Q: What does evGW@r²SCAN give for Li₂BaSiO₄ [I4̄2m] (+2% biaxial (100) strain at constant perpendicular cell length)?
A: The calculated energy band gap is 7.6 eV.

Task: estimate the HSE06 result for Rb₄TeSSe₄ [Cm] (biaxially strained by +1.6% in the (100) plane).
Answer: calculated energy band gap 1.8 eV